According to DD-r²SCANH, C18H4Cl4N4S4 (space group P-1) (under an applied pressure of 1 GPa) (remark: doubtful: the k-mesh, or the interpolation on it, may be too coarse) has a computed Eg (direct) of 2.310 eV.